DFT results

SnVSSe₃ (#6), 2D slab, 1-layer-thick film / rVV10 / work function 5.63 eV